Calculated properties

MS1 predicts that the point defect Pt_Co (next to 7 Si and 1 V) in rhombohedral Co2Si3V (space group R3m, #160) (1 of 8 replaced) has an electronic density of states near the Fermi level (within about 0.4 eV) of 0.326 states/eV per atom.
PBEsol predicts that a neutral Ag vacancy in TaAgS2 (space group P63/mmc) (32-atom cell) has a computed HOMO-LUMO energy gap ΔEHL of 0.000 eV.
LDA predicts that the (101) face of tetragonal PtTa (space group P4/mmm, #123) (18.4 Å thick film) has an electronic density of states near the Fermi level (within about 0.2 eV) of 0.714 states/eV per atom.
HSE06 gives the point defect Ta_V in monoclinic O7Sr2V2 (space group C2/m, #12) (1 of 6 replaced) a lattice constant a of 7.567 Å, a unit cell dimension b of 9.814 Å, a lattice constant c of 5.089 Å, a mean distance between the dopant and its 4 nearest neighbours of 1.844 Å and a volumetric strain based on volume per atom of 1.911 %.
HSE06 predicts that the (010) face of trigonal C2Ca2Ni (space group P-3m1, #164) (8.9 Å thick film) (remark: doubtful: it includes the strain energy of another functional's geometry) has a surface energy of 0.61 J m⁻².
mBEEF predicts that the neutral point defect Va_Cd (site 4 of 5) in monoclinic Cd5Se4Te2Zn (space group Cm, #8) (36 atoms per supercell, pure elements as reference) (remark: doubtful: it includes the strain energy of another functional's geometry) has an E_form of 3.36 eV.
vdW-DF3-opt1 predicts that the point defect Pb_Ge (site 1 of 2) in rhombohedral Ge3Te4 (space group R-3m, #166) (1 of 12 replaced) has an electronic density of states near the Fermi level (within about 0.4 eV) of 0.568 states/eV per atom.
r2SCAN+rVV10 predicts that the (11-20) surface of LuScO2 (space group R-3m) (3.5 Å film) has a work function φ of 2.65 eV.
BLYP predicts that the (110) surface of SrPbSe2 (space group P4/mmm) (12.3 Å film) (remark: doubtful: it includes the strain energy of another functional's geometry) has a surface energy of 0.12 J m⁻².
LDA predicts that the point defect Ge_Fe in B2 CoFe (1 of 16 replaced) has an electronic density of states near the Fermi level (within about 0.4 eV) of 1.061 states/eV per atom, a spin polarization near the Fermi level of -64.92 %, a net magnetic moment of the simulation cell (spin only) of 65.24 Bohr magnetons and a highest spin moment of any atom of 2.582 Bohr magnetons.
HSE06 predicts that the (10-10) surface of NbCrSi (space group P-62m) (11.4 Å film) has a net magnetization of 0.40 μ_B/atom.
HISS predicts that the (010) face of monoclinic Br2TaTe2 (space group C2/m, #12) (12.5 Å thick film) (remark: doubtful: it includes the strain energy of another functional's geometry) has a surface energy of -0.04 J m⁻².
HSE06 gives the neutral point defect Va_Se in tetragonal SeSiTh (space group I4/mmm, #139) (30 atoms per supercell, pure elements as reference) (remark: doubtful: it includes the strain energy of another functional's geometry) an E_form of 4.23 eV.
HSE06 gives the neutral point defect Va_Ga (4-fold site) in orthorhombic Ga3GeSr2Zn4 (space group C222, #21) (30 atoms per supercell, pure elements as reference) (remark: doubtful: it includes the strain energy of another functional's geometry) an E_form of 0.51 eV.
r2SCAN gives Ru substituting for V in Y2V2O7 (space group Fd-3m) (1 in 8) an electronic density of states near the Fermi level (within about 0.4 eV) of 0.203 states/eV per atom, a spin polarization near the Fermi level of 70.65 %, a net magnetic moment of the simulation cell (spin only) of 9.008 Bohr magnetons and a highest spin moment of any atom of 1.379 Bohr magnetons.
HISS predicts that the (100) face of orthorhombic Cd4HgSSe4 (space group Imm2, #44) (6.4 Å thick film) has a computed minimum vertical band gap of 2.340 eV.
r2SCAN gives monoclinic Ag2Al2CdHg3S8 (space group C2, #5) a reciprocal of the direction-averaged inverse hole effective mass of 0.405 m_0 and an E_mix (ref. AgCd2AlS4 and AgHg2AlS4, both Ama2) of -1.850 meV/atom.
vdW-DF3-opt2 gives the (11-20) face of trigonal Cs2F6Tc (space group P-3m1, #164) (12.4 Å thick film) a work function φ of 4.23 eV.
HSE06 predicts that orthorhombic Fe2HfO6Pb (space group Pmn21, #31) (remark: not the ground state) has a ΔEf of -2.03 eV/atom.
SevenNet-0 (machine-learned potential) predicts that tetragonal Ag3Pt2 (space group P42/m, #84) has a shear modulus (VRH average) of 25.67 GPa, a VRH-averaged elastic modulus E of 72.13 GPa, a C11 of 155.1 GPa, a C12 of 112.5 GPa, a C13 of 116.9 GPa and a C33 of 137.1 GPa.
PBEsol gives a neutral Ti vacancy in LaYTiO5 (space group P1) (32-atom cell) (remark: doubtful: it relaxed to a cell whose proportions differ from the given one's by over 8%) a net magnetic moment of the simulation cell (spin only) of 4 Bohr magnetons and a highest spin moment of any atom of 1.039 Bohr magnetons.
PBEsol predicts that the (110) face of cubic GdHg (space group Pm-3m, #221) (13.1 Å thick film) has an electronic density of states near the Fermi level (within about 0.2 eV) of 1.488 states/eV per atom, a spin polarization near the Fermi level of -12.82 % and a highest spin moment of any atom of 7.207 Bohr magnetons.
r2SCAN predicts that the point defect Sb_Si (site 1 of 2) in orthorhombic AuCaSi3Sr (space group Fmmm, #69) (1 of 12 replaced) has a lattice constant a of 8.374 Å, a unit cell dimension b of 9.121 Å, a lattice constant c of 14.47 Å, a mean distance between the dopant and its 3 nearest neighbours of 2.591 Å and a volumetric strain based on volume per atom of 2.540 %.
LDA predicts that the (110) face of cubic Br3CsIn (space group Fm-3m, #225) (16.1 Å thick film) has an ionisation energy of 5.89 eV.